formula, functional, d(Ti-N) to the leaving ligand in the reactant [Å], total WMBO to the leaving ligand, relaxed force constant (1/compliance constant) of the scissile bond [N/m], "q_Bader(LG), reactant (LG = leaving group) [e]", vertical electronic dissociation energy (unrelaxed fragments) [kJ/mol]
the gas-phase reaction TiCl3(NEt2) → TiCl3 + NEt2, PBE0-D3(BJ), 1.820, 1.22, 397, -0.29, 344
the gas-phase reaction Ti(NiPr2)4 → Ti(NiPr2)3 + NiPr2, PBE0-D3(BJ), 1.940, 0.94, 263, -0.54, 367